{"formula": "hexagonal lanthana", "case": "Fe replacing La, charge 0, spin 5/2, about C3v symmetry, nucleus: Fe with 4 O at 1.90 to 1.93 Å, part of the defect and with the most spin", "xc": "PBEsol on HSE06 geometries", "remark": "transition-metal guests' couplings missed their lab check; the orbital term is left out, and may be large", "isotropic ⁵⁷Fe hyperfine coupling a [MHz]": -11.1, "axial ⁵⁷Fe hyperfine coupling b (A∥ = a + 2b) [MHz]": 0.04}
{"formula": "bixbyite indium(III) oxide", "case": "Hf replacing In next to interstitial O, in its lowest form at each charge", "xc": "DD-r²SCAN", "remark": "not checked against measurements", "lowest principal value of the elastic dipole (positive if it expands the crystal) (charge -1, Fermi level at the valence band top) [eV]": 3.6, "middle principal value of the elastic dipole (positive if it expands the crystal) (charge -1, Fermi level at the valence band top) [eV]": 9.0, "highest principal value of the elastic dipole (positive if it expands the crystal) (charge -1, Fermi level at the valence band top) [eV]": 9.7}